Within r2SCAN, BaNi₂F₆ (P3̄1m) (remark: the magnetic order is undecided) is found to have a magnetic moment per atom of 0.44 μB/atom.
GdAgTe₂ (P4̄2₁m) was studied in r²SCAN+rVV10, where its heat of formation equals -1.06 eV/atom.